DFT results

RhNaCs2F6 (Fm-3m), +1.5% biaxial strain in the (001) plane by HSE06 => calculated band gap 4.38 eV
Au5Cr (Cmmm), -2.25% biaxial strain in the (001) plane by r2SCAN-L => density of states within about 0.4 eV of the Fermi level 0.358 states/eV per atom, largest spin moment on one atom 3.794 μB
YP2 (P6/mmm) by PBEsol => density of states within about 0.2 eV of the Fermi level 0.373 states/eV per atom, mean Fermi velocity 9.406 10⁵ m/s
Ga3PtMg3Ge2 (P-62m) by HSE06 => lowest optical phonon at the zone centre (negative if imaginary) 86.84 cm⁻¹
TiHfN (P3m1) by r2SCAN => resistivity times mean free path, ρλ (in the basal plane) 11.37 10⁻¹⁶ Ω m², resistivity times mean free path, ρλ (along c) 9.799 10⁻¹⁶ Ω m²
Zn2Cd2CaS5 (R3m) by PBEsol (remark: without LO-TO splitting) => highest zone-center phonon frequency 360 cm-1
Cs2AgIrCl6 (P-3m1) by r2SCAN => volume 29.9 Å³/atom
ZrCaCl6 (Fm-3m) by HSE06 (remark: without LO-TO splitting) => highest zone-center phonon frequency 354 cm-1
Mg4CdS4Se (I-4m2) by HSE06 => mean electron effective mass 0.25 m_e
FeSi2 (Fm-3m), +1.2% biaxial strain in the (001) plane by HSE06 => calculated band gap 0.00 eV; vs measured: unstrained FeSi2 (β, Cmce): band gap = 0.85 eV (direct, approximate)
HfRu2As2 (I4/mmm) by r2SCAN => density of states within about 0.2 eV of the Fermi level 0.376 states/eV per atom
LuAl2Si2 (P-3m1), +0.8% biaxial strain in the (0001) plane by r2SCAN => lattice constant a 4.197 Å, lattice constant c 6.362 Å, density 4.879 g/cm³, mean distance to the nearest neighbour 2.582 Å, shortest distance from Si to its first shell of neighbours 2.500 Å, longest distance from Si to its first shell of neighbours 2.514 Å
InCsC2S6 (R-3) by WC => hole mass (harmonic mean over directions) 1.402 m_e
AlIn3N2PAs (P1), -3% uniaxial strain along [001], other dimensions held by r2SCAN => lowest optical phonon at the zone centre (negative if imaginary) 80.73 cm⁻¹
AlBiO3 (P4mm), at 20 GPa by WC => volume 9.9 Å³/atom
Al3GaAs3Sb (P3m1), -2.4% biaxial strain in the (0001) plane by PBEsol => volume 23.4 Å³/atom